C14H22O8P2S2 (P-1, triclinic) / r2SCAN+rVV10 / formation enthalpy -0.5 eV/atom
MoHf4S (C2/m, monoclinic) / r2SCAN / formation enthalpy -0.6 eV/atom
Ni6MgSc5 (Immm, orthorhombic) / r2SCAN / formation enthalpy -0.4 eV/atom
CoEu2BaO5 (Immm, orthorhombic) / r2SCAN+U / formation enthalpy -2.7 eV/atom
Al2CaSiO6 (C2/c, monoclinic) / r2SCAN / formation enthalpy -3.2 eV/atom [expt.: formation enthalpy -3280.3 kJ/mol, or -3.3998 eV/atom (pyroxene, 298.15 K)]
Ba2YWO6 (P42/m) / r2SCAN+U / formation enthalpy -3.2 eV/atom
C14H14BrN (P-1, triclinic) / r2SCAN+rVV10 / formation enthalpy 0.0 eV/atom
Au2Pd2Ti (P21/m, monoclinic) / r2SCAN / formation enthalpy -0.4 eV/atom
nickel chromate (NiCrO4) (C2/m, monoclinic) / r2SCAN+U / formation enthalpy -1.5 eV/atom
Ti4Au2CN (P-3m1) / r2SCAN / formation enthalpy -1.0 eV/atom
Au5Mg2Ge (Cmmm, orthorhombic) / r2SCAN / formation enthalpy -0.3 eV/atom
VK2Br2Cl4 (I4/m, tetragonal) / r2SCAN+U+rVV10 / formation enthalpy -1.6 eV/atom